DFT results

Within r2SCAN, hexagonal AlCaGe in P-6m2 is found to have a mean density of states in a window of roughly ±0.2 eV centred on EF of 0.327 states/eV per atom and a mean magnitude of the group velocity on the Fermi surface of 6.976 10⁵ m/s.
tetragonal CaPd2Si2 in I4/mmm (at 6 GPa) was studied in PBEsol, where its mean density of states in a window of roughly ±0.2 eV centred on EF equals 0.527 states/eV per atom.